Calculated properties

Ta3VPt8Ni4 in I222 by r²SCAN+rVV10 (remark: doubtful: it includes the strain energy of another functional's geometry) -> formation energy from the elements -0.6 eV per atom